Computed values

| Formula | Symmetry | Functional | Remark | Energy of formation [eV per atom] |
|---|---|---|---|---|
| YSiTe3 | P-31m, no. 162 | LDA | doubtful: it includes the strain energy of another functional's geometry | -0.7 |
| AgNiLa2Ge4 | Amm2, no. 38 | r²SCAN | doubtful: it includes the strain energy of another functional's geometry | -0.7 |
| PbCd3S3Se | R3m | PBEsol+D3(BJ) | doubtful: it includes the strain energy of another functional's geometry | -0.5 |
| CdGeTe | P3m1 | rVV10 | - | 0.0 |
| SnIn2I4 | C2/m, no. 12 | SG4 | - | -0.5 |
| Pd2Sn | Cmc21 | r²SCAN | - | -0.5 |
| MnFe3PtCo | Pmm2 | TM | doubtful: it includes the strain energy of another functional's geometry | 0.0 |
| PdVS2 | P-6m2, no. 187 | OFR2 | - | -0.8 |